DFT results

DFT (PBEsol) gives CsCrO2 (Fd-3m, cubic) a density of states within about 0.2 eV of the Fermi energy of 0.465 states/eV per atom, a spin polarization near the Fermi level of 99.97 %, an elastic stiffness coefficient c11 of 79.53 GPa, an elastic stiffness coefficient c12 of 86.07 GPa, an elastic stiffness coefficient c44 of 30.05 GPa and a largest atomic spin magnetic moment of 2.338 μB.
MVS gives Ir3PtAl4 (P2/m, monoclinic) a density of states within about 0.2 eV of the Fermi energy of 0.322 states/eV per atom.
r2SCAN meta-GGA predicts that Nb3Co2Al3 (P-62m, hexagonal) has a density of states within about 0.2 eV of the Fermi energy of 0.354 states/eV per atom, a spin polarization near the Fermi level of -5.31 %, a GH of 89.86 GPa, a modulus of elasticity (Hill average) of 227.8 GPa, an elastic stiffness coefficient c11 of 276.0 GPa and an elastic stiffness coefficient c12 of 103.6 GPa.
r2SCAN meta-GGA predicts that Ta3W3Mo2 (Immm, orthorhombic) has a density of states within about 0.2 eV of the Fermi energy of 0.469 states/eV per atom.